Q: What does DFT-PBEsol give for chalcopyrite zinc germanium diarsenide (at 1 GPa) (remark: doubtful: the gap is so narrow that the bands may be inverted)?
A: The mean electron effective mass is 0.02 electron masses.

Task: estimate the DFT-r2SCAN result for Ba4Zn2PNAs2 (Pm) (-1.5% biaxial strain in the (001) plane, other dimensions held) (remark: doubtful).
Answer: mean electron effective mass 0.34 electron masses

Task: estimate the WC result for PbMn$_2$F$_6$ (P-31m).
Answer: mean electron effective mass 0.64 electron masses

Task: estimate the DFT-r2SCAN result for Li$_2$CuPS$_4$ (Pc) (on the lattice of Li2CuSbS4) (remark: doubtful).
Answer: mean electron effective mass 1.06 electron masses

Task: estimate the BEEF-vdW result for Mg$_2$AgAlTe$_4$ (I-42m) (-1.5% biaxial strain in the (100) plane, other dimensions held).
Answer: mean electron effective mass 0.15 electron masses

Q: What does TASK give for Al$_3$B$_3$P$_4$As$_2$ (P3m1)?
A: The mean electron effective mass is 0.43 electron masses.

Task: estimate the DFT-PBEsol result for Rb$_2$TiWN$_4$ (I-4) (+1% biaxial strain in the (001) plane).
Answer: mean electron effective mass 0.57 electron masses

Task: estimate the DFT-PBEsol result for Ba$_2$La$_2$O$_5$ (P2$_1$/c) (+1.5% biaxial strain in the (001) plane) (remark: doubtful).
Answer: mean electron effective mass 0.71 electron masses

Q: What does DFT (LDA) give for silver tetracyanoborate (P-43m) (+0.8% uniaxial strain along [001])?
A: The mean electron effective mass is 2.94 electron masses.

Q: What does DFT-r2SCAN give for K2SnAs2 (Ibam) (+0.8% uniaxial strain along [010]) (remark: doubtful)?
A: The mean electron effective mass is 0.19 electron masses.

Q: What does DFT-PBEsol give for K$_3$Ag$_2$AuAs$_2$ (C2/m)?
A: The mean electron effective mass is 0.22 electron masses.

Q: What does DFT-r2SCAN give for CaC$_2$N$_2$S$_2$ (C2/c) (remark: doubtful)?
A: The mean electron effective mass is 1.48 electron masses.